the wet-etch step in which HF in water breaks the Sn-O bond of the SnO2 cluster model Sn(OH)3-OSn(OH)3 (1 more explicit water molecule(s), etchant 1 M, mechanism in which the metal first takes up the new group) was studied in PBE0-D3(BJ)/SMD//B3LYP-D4 (remark: this method missed its lab check; includes the metal's uptake of water; the metal may hold too few waters; forms with a further bridge, which can be much lower, were left out), where its ΔG(separated reactants → product complex) at 25 °C equals -31.3 kJ/mol.
Within PBEsol on r2SCAN+rVV10 geometries, perovskite BaTiO3 with 6 Nd for Ba and 6 Al for Ti in 8 formula units (one quasi-random cell, stress-free, space group Ama2, pseudocubic axes a ≤ b ≤ c) (remark: not checked against measurements) is found to have an average Born effective charge of O along the a axis of -2.58 e, a site-averaged b-axis Born effective charge of oxygen of -2.58 e and an average Born effective charge of O along the c axis of -2.58 e.
magnesium on the hafnium site near the interface of a-HfO2 on a-SiO2 (0.2 Å from interface 2 into the amorphous SiO2 layer, 7 O neighbours, Fermi level at the valence-band maximum of amorphous HfO2, elemental references hcp Mg and hcp Hf) was studied in HISS (remark: one site in one model; includes a wider rearrangement of the stack; not converged with the cell's size; a hybrid's energy for a metal is a doubtful reference; not checked against measurements), where its formation energy (q = 0) equals 6.22 eV.
Aluminum-site ruthenium (Ru_Al) in cubic Al3InP4 (P-43m) (ordered alloy) was studied in HSE06, where its emission FWHM at 300 K for electron capture in charge state +1 equals 0.26 eV.
Within RPBE//rev-vdW-DF2, AlH(CH3)2 adsorbed on the Cl-precovered (7.8 nm⁻²), Al/Ir-terminated IrAl(110) surface (in-plane cell area 1.02 nm²) (remark: the same calculation in rev-vdW-DF2 missed its lab check on clean surfaces; an adsorbed state may be short-lived; it may split as it lands) is found to have an adsorption energy (negative values indicate binding) of -0.70 eV.
Within RPBE ΔSCF on r2SCAN+rVV10 geometries, a W atom (bonded to 5 Cl, and to O of the surface) of intact adsorbed WCl5 on 0.25 ML O(hcp)/Ru(0001)-(2×2) (θ = 0.99 nm⁻²) (remark: its lab check passed, but had no case like this; its calibration, in a metal, may not carry over; about the mean of a spin-split line; less sure for a transition metal in a compound) is found to have a W 4f7/2 BE (vs. E_F, one-point calibration to experiment) of 32.31 eV.
The titanium-hydrogen pair (Ti_Ga–H_i) in monoclinic Ga2O3 (charge +1, spin 1/2, on the Ga site with 6 O at a mean 2.00 Å, about C1 symmetry, nucleus: O with 2 Ga at 1.83 to 1.93 Å and 1 Ti at 1.99 Å, 1.99 Å from the atom with the most spin) was studied in HSE06, where its l = 1 component of the spin population in the atom's PAW sphere equals -0.002 electrons.
Within r2SCAN+rVV10, the band of the C-C stretch of CH2 bonded to C and Ru (mixed with the C-C stretch of CH3 bonded to C; the lower in wavenumber of 2 such; one mode per cell) at the reacting site after the step Ru(dmbd)(CO)3 → Ru(dmbd)(CO)2* + CO (dmbd = 2,3-dimethylbutadiene) on hydroxylated alpha-Al2O3 (0001) carrying 15.3 × 10¹⁴ bridging OH/cm² (in-plane cell area of 1.4 nm²) (remark: such values missed their lab check in r2SCAN+rVV10; the product may have lower forms) is found to have a harmonic frequency ω of 1279 1/cm.